Simulation summary

1. rutile titanium dioxide (No. 136), ruthenium atom occupying a titanium lattice site (Ru_Ti), charge -1, spin 1/2, about D2h symmetry, nucleus: Ru with 6 O at 2.00 to 2.05 Å, part of the defect and with the most spin: DD-PBE0 on HSE06 geometries (remark: transition-metal guests' couplings missed their lab check; the orbital term is left out, and may be large) isotropic ¹⁰¹Ru hyperfine coupling a 67.9 MHz, axial ¹⁰¹Ru hyperfine coupling b (A∥ = a + 2b) 32.2 MHz
2. zinc-blende silicon carbide, ruthenium atom occupying a silicon lattice site (Ru_Si), 3C polytype, charge +1, spin 1/2, about D2d symmetry, nucleus: Ru with 4 C at 1.96 Å, part of the defect and with the most spin: r2SCAN on HSE06 geometries (remark: transition-metal guests' couplings missed their lab check; the orbital term is left out, and may be large) isotropic ¹⁰¹Ru hyperfine coupling a 40.5 MHz, axial ¹⁰¹Ru hyperfine coupling b (A∥ = a + 2b) -24.9 MHz